DFT results

We ran MACE-MPA-0+D3(BJ) (machine-learned potential) on C$_{4}$H$_{9}$PO$_{4}$S in Pc (+1% uniaxial strain along [001]) and found that its elastic strain energy is 0.045 meV/atom and its σ (uniaxial, tension positive) is 0.139 GPa.

We ran SevenNet-0 (machine-learned potential) on ScNiCuAl in P-3m1 and found that its E$_{form}$ is -0.53 eV per atom.

When InB$_{3}$N$_{2}$As$_{2}$ in Pmm2 is calculated with HSEsol, the calculated energy gap is 0.50 eV.

We ran DFT-PBEsol on cubic perovskite SrNbO$_{3}$ in Pm-3m (at 5 GPa) and found that its DOS within ~0.2 eV of E$_{F}$ is 0.227 states/eV per atom.

We ran HSE06+D3 on COS in R3m (at 1 GPa) and found that its calculated energy gap is 5.95 eV.

When CrCu$_{2}$ZnN in P4/mmm is calculated with SevenNet-0 (machine-learned potential), the E$_{form}$ is -0.01 eV per atom.

We ran DFT-r2SCAN on VTa$_{2}$Se$_{4}$ in C2/m and found that its net magnetic moment μ is 0.33 μB/atom.

We ran DFT-HSE06 on K$_{2}$Ge$_{2}$H$_{4}$ICl in Pm and found that its calculated energy gap is 3.10 eV.

We ran DFT-PBEsol on SrVF6 in Fm-3m and found that its DOS within ~0.2 eV of E$_{F}$ is 0.986 states/eV per atom, its spin polarisation in the vicinity of the Fermi level is 100 %, its shear modulus (VRH average) is 19.69 GPa, its aggregate Young's modulus Y (VRH) is 52.61 GPa, its elastic stiffness constant C$_{11}$ is 138.2 GPa and its elastic stiffness constant C$_{12}$ is 10.94 GPa.

We ran DFT-PBEsol on CaTiPb$_{2}$O$_{6}$ in P4mm (+1.5% biaxial strain in the (001) plane) and found that its volume per atom is 13.8 Å³/atom.

When Pb$_{2}$Cd$_{2}$SnSe$_{5}$ in P-1 (at 2 GPa) is calculated with DFT-PBEsol, the volume per atom is 24.6 Å³/atom.

We ran DFT-HSE06 on CrF6 in R-3 (+1.5% biaxial strain in the (11-20) plane) and found that its calculated smallest valence-to-conduction band gap at the same k-point is 3.457 eV.

We ran EAM (force field) on Ta5Au3 in P4/mmm (remark: doubtful: it relaxed to a cell whose proportions differ from the given one's by over 8%; without LO-TO splitting) and found that its highest-frequency Γ mode without LO–TO splitting is 130 cm-1.

We ran PET-OMat-S (machine-learned potential) on MoIr$_{3}$Co$_{2}$ in P-6m2 and found that its K$_{0}$ is 247 GPa.

We ran PBEsol+D3(BJ) on C$_{16}$H$_{24}$Cl$_{2}$N$_{2}$O$_{4}$ in P-1 (-2% biaxial strain in the (001) plane) and found that its calculated energy gap is 1.58 eV.

We ran PET-OMat-S (machine-learned potential) on MgRhNiIn in F-43m and found that its shear modulus (VRH average) is 36.03 GPa, its aggregate Young's modulus Y (VRH) is 98.38 GPa, its elastic stiffness constant C$_{11}$ is 135.7 GPa, its elastic stiffness constant C$_{12}$ is 114.9 GPa, its elastic stiffness constant C$_{44}$ is 77.04 GPa and its Poisson's ratio ν$_{H}$ in the Hill approximation is 0.365.

When V$_{8}$Ru$_{3}$Pd in P4/mmm is calculated with DFT-PBEsol, the K$_{0}$ is 238 GPa.

We ran DFT-r2SCAN on AlSe2 in P1 and found that its Debye temperature from elastic constants is 227.2 K.

We ran DFT-r2SCAN on Sb$_{3}$Se$_{3}$O in P6$_{3}$/m and found that its E$_{form}$ is -0.42 eV per atom.

We ran DFT-HSE06 on MnAl$_{6}$Pb$_{2}$ in P-62m (remark: doubtful) and found that its lowest optical phonon frequency at Γ (imaginary shown as negative) is 39.78 cm-1.

When VMo2TaSe8 in P3m1 is calculated with mBEEF, the net magnetic moment μ is 0.15 μB/atom.

When NiHgC$_{6}$N$_{6}$ in Fm-3m is calculated with DFT-r2SCAN, the lowest optical phonon frequency at Γ (imaginary shown as negative) is 25.19 cm-1.

When 2H-WTe$_{2}$ in P6$_{3}$/mmc (+1.5% uniaxial strain along [11-20]) is calculated with HLE17, the 50th-percentile optical transition energy is 3.104 eV.

We ran r2SCAN+D3(BJ) on C$_{7}$F$_{5}$N in Pc (remark: doubtful) and found that its m$_{e}$* is 5.61 m_e.

We ran DFT-HSE06 on Nb$_{2}$WReS$_{8}$ in Pm (remark: doubtful: it includes the strain energy of another functional's geometry) and found that its E$_{form}$ is -1.01 eV per atom.

When TiSiGe in Fdd2 (+1% uniaxial strain along [100]) is calculated with DFT-PBEsol (remark: doubtful), the elastic strain energy is 0.859 meV/atom.

We ran DFT-HSE06 on TiNb$_{15}$ in Pm-3m (+1.6% biaxial strain in the (110) plane) and found that its calculated energy gap is 0.00 eV.

When Mo3Pd in Pm-3n (on the lattice of Nb3Pd) is calculated with TM, the DOS within ~0.2 eV of E$_{F}$ is 1.189 states/eV per atom.

When SrSbAsO$_{6}$ in P312 (+3% shear strain between [1-100] and [0001]) is calculated with HSE06+BSE, the 50th-percentile optical transition energy is 9.409 eV.

We ran rVV10 on C7H13Cl2N in P212121 (at 0.5 GPa) (remark: doubtful: the cell isn't fully relaxed; without LO-TO splitting) and found that its highest-frequency Γ mode without LO–TO splitting is 3057 cm-1.

We ran DFT-PBEsol on IrIn$_{2}$BiO$_{8}$ in Cmmm (+0.8% biaxial strain in the (001) plane) and found that its net magnetic moment μ is 0.13 μB/atom.

When Pb3Hg2SSe4 in R3m is calculated with DFT-HSE06, the calculated energy gap is 0.64 eV.